BaSn2Sb2 (R-3m, No. 166), element: Sn
functional: r2SCAN
¹¹⁹Sn IS range over all sites: 0.00 mm/s
¹¹⁹Sn QS: 0.32 mm/s

Mg2ZnF6 (P42/mnm, No. 136)
functional: r2SCAN
B0: 109 GPa

(2 1 0) TiNb2 surface (P21/m, No. 11)
functional: r2SCAN+rVV10
surface energy σ: 2.6 J m⁻²

AlSiCN (P3m1, No. 156)
functional: PBEsol
E_form: -0.8 eV atom⁻¹

In4SnTe4 (I-4, No. 82)
functional: r2SCAN+rVV10
cell volume per atom: 36 Å³ per atom

rock-salt zinc oxide
functional: r2SCAN
E_form: -1.5 eV atom⁻¹
lab value: ZnO (P63mc): formation enthalpy = -348.28 kJ/mol (298.15 K)

(30-31) ScGa3S6 surface (P-31c, No. 163)
functional: r2SCAN
surface energy σ: 0.3 J m⁻²

YCuZnAs2 (P3m1), (01-12) surface
functional: r2SCAN
surface energy σ: 0.7 J m⁻²

Zr2Co2SnTe (Pmc21, No. 26)
functional: r2SCAN+rVV10
remark: the magnetic order is undecided
maximum local magnetic moment: 1.03 Bohr magnetons
saturation magnetization: 0.00 T
modulus of the electron spin polarization P(EF): 0.00 %
energy advantage of parallel spin alignment over the best alternative arrangement: -1 meV per magnetic atom

CaZr2MoIn2 (P4/mmm)
functional: PBEsol
net magnetization: 0.0 μB per atom

Bi3Po4 (R-3m, No. 166)
functional: r2SCAN+rVV10
D_calc: 9.53 g/cc
formation energy ΔEcp relative to the most competing phases: 51 meV atom⁻¹
cohesive energy: 2.59 eV atom⁻¹
total density of states (TDOS) at EF: 0.49 per eV per atom

ScHfTe3 (P3m1)
functional: r2SCAN
D_calc: 6.64 g/cc
formation energy ΔEcp relative to the most competing phases: 123 meV atom⁻¹
cohesive energy: 4.50 eV atom⁻¹
total density of states (TDOS) at EF: 0.40 per eV per atom